oxygen vacancy near the HfO2/Si(001) interface, 6.5 Å into the amorphous HfO2 from interface 1, the upper (001) face of Si against HfO2, total charge +2, reaction: H in the O vacancy + H on a nearby anion → the vacancy + H2 / HSE06 (remark: one path at one site in one model; the end was held apart, and is no minimum; the H2 is bound to the site; not checked against measurements) / energy difference between final and initial states, E_f − Ei: 1.10 eV